First-principles data

## CaO<sub>2</sub> in #15, [010] axis strained uniaxially by +3%
r2SCAN results
static dielectric constant: 9.1

## BeZn<sub>4</sub>SeTe<sub>4</sub> in #44, under biaxial strain of -0.75% in the (001) plane
r2SCAN results
static dielectric constant: 10.2

## Al<sub>3</sub>GaS<sub>4</sub>Te<sub>2</sub> in #8
PBEsol results
static dielectric constant: 8.8

## CdZn<sub>2</sub>Te<sub>3</sub> in #20
PBEsol results
remark: doubtful
static dielectric constant: 11.8

## Sr<sub>4</sub>Sb<sub>2</sub>O in #107, +2% [001] uniaxial strain, lateral dimensions fixed
PBEsol results
remark: doubtful
static dielectric constant: 21.0

## BaSr2Sb2 in P-3m1
PBEsol results
remark: doubtful: it relaxed to a cell whose proportions differ from the given one's by over 8%
static dielectric constant: 18.4

## K<sub>2</sub>SeO<sub>3</sub> in #164
r2SCAN results
static dielectric constant: 10.8

## Ba<sub>2</sub>Y<sub>2</sub>O<sub>5</sub> in #12, -4.5% [100] uniaxial strain, lateral dimensions fixed
PBEsol results
static dielectric constant: 15.5

## ScLiSTe in #166
r2SCAN results
static dielectric constant: 15.9

## RbIO3 in R3m, on the lattice of CsIO3
r2SCAN+D4 results
static dielectric constant: 9.1

## Al3GaP2As2 in Amm2, +1.6% uniaxial strain along [100], other dimensions held
r2SCAN results
static dielectric constant: 10.6

## Cu2Bi2O2SSe in P4mm
PBEsol+D3(BJ) results
remark: doubtful
static dielectric constant: 44.3